Computed values

[PBE0-D3(BJ)/SMD//B3LYP-D4] cleavage of the Ge–H bond in the germanium cluster model GeH(GeH3)(OH)–H by HF in aqueous solution, 3 additional explicit water molecules, 1 M etchant, direct pathway without adduct formation (remark: this method missed its lab check; ωB97M-V's barriers for Ge and SiGe are far above those from measured etch rates): Gibbs energy barrier at 25 °C (largest rise from the reactants or any minimum reached first) = 116.6 kJ/mol, log10 of the Eyring rate per bond in s⁻¹ (25 °C, 1 mol/L of etchant) = -7.6
[PBE0-D3(BJ)/SMD//B3LYP-D4] HF2⁻ attack on a Ge(GeH3)2(OH)-SiH3 cluster representing SiGe with Ge–Si bond rupture in aqueous medium, 3 additional explicit water molecules, 1 M etchant, direct pathway without adduct formation (remark: this method missed its lab check; ωB97M-V's barriers for Ge and SiGe are far above those from measured etch rates): Gibbs energy barrier at 25 °C (largest rise from the reactants or any minimum reached first) = 145.0 kJ/mol, log10 of the Eyring rate per bond in s⁻¹ (25 °C, 1 mol/L of etchant) = -12.6
[ωB97M-V/C-PCM//B3LYP-D4] the aqueous oxidation of the Ge-Si bond of Ge(SiH3)(OH)2-SiH3 (a cluster model of SiGe) by HOCl, 3 further explicit waters, etchant at 1 mol/L, an alternative to the lowest path found, multistep oxidation (remark: this method missed its lab check; ωB97M-V's barriers for Ge and SiGe are far above those from measured etch rates): Gibbs energy barrier at 25 °C (largest rise from the reactants or any minimum reached first) = 71.2 kJ/mol
[r²SCAN-D4/SMD//B3LYP-D4] aqueous cleavage of the Si-O bond of Si(OH)-O at a corner of the prism Si6O9, on the edge between its two triangles, whose other corners bear H (a cluster model of SiO2) by acid hydrolysis with H3O⁺, with 3 extra explicit water molecules and 1 M etchant, via an associative route other than the lowest route identified (remark: this method missed its lab check; probably too high, as the hydronium must stay beside the bond): Gibbs energy barrier at 25 °C (largest rise from the reactants or any minimum reached first) = 102.7 kJ/mol
[r²SCAN-D4/SMD//B3LYP-D4] aqueous-phase Zn–O bond scission by HBr in the Zn(OH)(H2O)2–OZn(OH)(H2O)2 cluster model of In-, Ga-, Zn- or Sn-based oxides (IGZO, ITO, etc.), 3 more waters included explicitly, 1 mol dm⁻³ etchant with its components already associated, metal first takes up the new ligand (remark: this method missed its lab check; the metal has fewer neighbors than in many solids, so may react far more easily than its film; the metal may hold too few waters; ωB97M-V's barriers on metals are below measured ones; forms with a further bridge, which can be much lower, were left out): Gibbs energy barrier at 25 °C (largest rise from the reactants or any minimum reached first) = 36.1 kJ/mol, log10 of the Eyring rate per bond in s⁻¹ (25 °C, 1 mol/L of preassociated etchant) = 6.5
[r²SCAN-D4/SMD//B3LYP-D4] the aqueous cleavage of the Ge-O bond of GeCl2(OH)-OGeH3 (a cluster model of GeO2) by HCl, 3 further explicit waters, etchant at 1 mol/L, its parts already together, associative path (remark: this method missed its lab check): Gibbs energy barrier at 25 °C (largest rise from the reactants or any minimum reached first) = 46.7 kJ/mol, log10 of the Eyring rate per bond in s⁻¹ (25 °C, 1 mol/L of preassociated etchant) = 4.6
[PBE0-D3(BJ)/SMD//B3LYP-D4] the aqueous cleavage of the Ga-P bond of GaCl2(H2O)-PH2 (a cluster model of GaP) by H3PO4, 3 further explicit waters, etchant at 1 mol/L, a path on which the metal first binds the new group (remark: this method missed its lab check; the metal has fewer neighbors than in many solids, so may react far more easily than its film; the metal may hold too few waters; ωB97M-V's barriers on metals are below measured ones): Gibbs energy barrier at 25 °C (largest rise from the reactants or any minimum reached first) = 40.4 kJ/mol, log10 of the Eyring rate per bond in s⁻¹ (25 °C, 1 mol/L of etchant) = 5.7
[ωB97M-V/C-PCM//B3LYP-D4] the aqueous cleavage of the Si-N bond of Si(OH)3-NH2 (a cluster model of silicon nitride) by H2PO4⁻, 3 further explicit waters, etchant at 1 mol/L, associative path (remark: this method missed its lab check; ωB97M-V's Si-N barriers are far below those from measured etch rates): Gibbs energy barrier at 25 °C (largest rise from the reactants or any minimum reached first) = 25.2 kJ/mol, log10 of the Eyring rate per bond in s⁻¹ (25 °C, 1 mol/L of etchant) = 8.4